the Cu₄Al(101) surface (space group I4/m) (slab thickness = 9.2 Å) was studied in r²SCAN, where its work function equals 4.41 eV.